Calculated properties

| Crystal | Space group | System | Functional | Remark | Result |
|---|---|---|---|---|---|
| gas-phase reaction [MoF4]2 → 2 MoF4 | - | - | a collision-limit estimate on CCSD(T)//PBE0-D3(BJ) | not checked against measurements; a ground state's spin is unsure | log₁₀ of the upper-bound high-pressure-limit rate coefficient in s⁻¹ at 200 °C 6.5; log₁₀ of the upper-bound high-pressure-limit rate coefficient in s⁻¹ at 300 °C 8.6; log₁₀ of the upper-bound high-pressure-limit rate coefficient in s⁻¹ at 400 °C 10.0 |
| dehydrated amorphous SiO2 surface exposing strained silicon atoms and bearing 1.4 free OH groups per square nanometer | - | S atom (in C2H5S; bonded to C, and to Si of the surface; accepting an H bond from O) of reacted EtSH (split into C2H5S (on Si) and H (on O)), coverage 0.69 per nm² | HSE06 ΔSCF on r2SCAN+rVV10 geometries | its lab check passed, but had no case like this; one small patch, and a learned potential made the glass; the surface is metastable, as it has a lower form; other products may be lower | S 2p3/2 core ionization energy (relative to the vacuum level of the surface with no adsorbate, calibrated using one experimental peak) 168.27 eV |
| NiAs-type PtSb | P63/mmc, hexagonal | r2SCAN structure | r2SCAN + Boltzmann transport with a constant mean free path | not checked against measurements | transverse ordinary magnetoresistance Δρ/ρ_0 (three-axis mean, B × mean free path = 100 T·nm) 1.7 %; transverse ordinary magnetoresistance Δρ/ρ_0 (three-axis mean, B × mean free path = 1000 T·nm) 38 %; relative resistivity change from orbital motion in a longitudinal magnetic field, averaged over three axes at Bℓ = 100 T nm 0.64 %; relative resistivity change from orbital motion in a longitudinal magnetic field, averaged over three axes at Bℓ = 1000 T nm 14 % |
| free-standing HfO2 slab (parent phase: monoclinic P21/c, orientation: (110), cation layers: 8) | - | with 1 NH3 taken up on each face per 38 Å² cell | r2SCAN+rVV10 | not checked against measurements; sensitive to the arrangement of H; the k-mesh can miss a band edge | IP (average of both sides) 4.79 eV |